Calculated properties

At the PBEsol level, Re segregated at the Σ9 (221)[1-10] symmetric tilt grain boundary in bcc Mo (Γ = 1/0.89 atoms/nm²) (remark: only its sign in r2SCAN was checked against measurements) shows a ΔW_sep per solute atom (Rice-Wang), as-cleaved solute site, negative for embrittlement of 0.69 eV.